Simulation summary

formula & space group & functional & remark & result \\
\hline
Sr2AlTaO6 & R-3 & DD-r2SCANH & - & calculated direct gap E_g,dir 6.304 eV \\
AsSe4SF & P1 & LDA & doubtful: it includes the strain energy of another functional's geometry & mixing energy relative to AsS5F and AsSe5F in the P1 structure 8.501 meV atom⁻¹ \\